{"formula": "C₅H₆OS₂", "sg": "P2₁/c, monoclinic", "xc": "r²SCAN+rVV10", "formation energy from the elements [eV/atom]": -0.17}
{"formula": "Na₂(H₂SeO₃)(SeO₄)·H₂O", "sg": "Cmc2₁, orthorhombic", "xc": "DFT-r2SCAN", "sodium electric field gradient (V_zz) [×10²¹ V/m²]": -0.55, "EFG asymmetry parameter η at the Na site": 0.93, "modulus of the sodium nuclear quadrupole coupling e²Qq/h [MHz]": 1.38, "highest NQR transition frequency for Na [MHz]": 0.783}
{"formula": "SrRh₃Ge₂", "sg": "Imma, orthorhombic", "xc": "DFT-r2SCAN", "real permittivity ε′ at 633 nm": -1.2, "imaginary part of the dielectric function at 633 nm": 19}
{"formula": "Ca₃Au₄Sn", "sg": "R-3m, rhombohedral", "xc": "DFT-r2SCAN", "minimum calcium–gold bond distance d_min [Å]": 3.01, "minimum gold–tin bond distance d_min [Å]": 3.11}
{"formula": "ScMn₂Ga₅", "sg": "I4/mmm, tetragonal", "xc": "DFT-r2SCAN", "elastic tensor component C11 [GPa]": 172, "elastic tensor component C12 [GPa]": 39.1, "elastic tensor component C13 [GPa]": 49.4, "elastic tensor component C33 [GPa]": 171, "elastic tensor component C44 [GPa]": 63.1, "elastic tensor component C66 [GPa]": 68.8}
{"formula": "CsFePaO₅", "sg": "C2/c, monoclinic", "xc": "r²SCAN+U shifted to the HSE06 gap", "calculated excess of the optical onset over the energy gap [eV]": 0.03, "lowest photon energy with direct absorption coefficient α_dir ≥ 10 μm⁻¹ [eV]": 1.99, "absorption coefficient at 589 nm from direct transitions [per μm]": 18, "theoretical maximum power conversion efficiency of a 0.5 μm thick solar cell from direct absorption [%]": 27.9}
{"formula": "La₃YbO₄Se₃", "sg": "Amm2, orthorhombic", "xc": "DFT-r2SCAN", "electron effective mass along b [m0]": 5.8}
{"formula": "Sc₅RuGa₄", "sg": "P4/mmm, tetragonal", "xc": "DFT-r2SCAN", "shear modulus G [GPa]": 44.9, "Young modulus [GPa]": 116, "Poisson ratio": 0.30, "volumetric mass density [g/cc]": 5.53, "incompressibility K [GPa]": 93.4, "A_U": 3.2}
{"formula": "Rh9IrZn2", "sg": "P4/mmm", "xc": "DFT-r2SCAN", "400–700 nm absorption cross section per volume of a sphere in water in the small-particle limit [μm²/μm³]": 8.9, "700–1350 nm absorption cross section per volume of a sphere in water in the small-particle limit [μm²/μm³]": 1.8}
{"formula": "Li3SmSb2", "sg": "P-3m1", "xc": "DFT-r2SCAN", "average QTAIM atomic volume of Li [Å3]": 3.8, "average QTAIM atomic volume of Sm [Å3]": 21.0, "average QTAIM atomic volume of Sb [Å3]": 49.5}
{"formula": "AgCrTe₂", "sg": "R3m, rhombohedral", "xc": "r²SCAN+rVV10", "m_e* [m0]": 1.20}
{"formula": "C₆H₈Cl₂O₄Pb₂", "sg": "P2₁/c, monoclinic", "xc": "r²SCAN+rVV10", "splitting of the top two valence bands [eV]": 0.00}
{"formula": "Sr₂Mg₂Zn₁₅", "sg": "R-3m, rhombohedral", "xc": "DFT-r2SCAN", "calculated band gap [eV]": 0.00}
{"formula": "Hf₃Ti₃CoAs₂", "sg": "P-62m, hexagonal", "xc": "DFT-r2SCAN", "color coordinate L*": 75, "a* value": 5, "b* (CIELAB color)": 4, "C*": 7}
{"formula": "SrNi₄C", "sg": "P6/mmm, hexagonal", "xc": "DFT-r2SCAN", "bare plasma frequency ω_pl [eV]": 1.93, "RMS Fermi velocity [×10⁵ m/s]": 1.82, "product of resistivity and mean free path [×10⁻¹⁶ Ω m²]": 28.4, "lowest Drude plasma frequency [eV]": 1.82, "maximum Drude plasma frequency [eV]": 2.12, "product of bulk resistivity and mean free path (ρ_0λ) along the optimal axis [×10⁻¹⁶ Ω m²]": 22.6}
{"formula": "Li6ZnI8", "sg": "Fm-3m", "xc": "r²SCAN+rVV10", "density of states effective mass for electrons [m0]": 0.39, "effective density of states for electrons at room temperature [per cm³]": 6e+18, "energy of the next conduction band above the lowest one [eV]": 2.42, "valence-band hole effective mass [m0]": 1.1, "DOS effective mass m*_DOS (holes) [m0]": 7.3, "N_V (300 K) [per cm³]": 5e+20}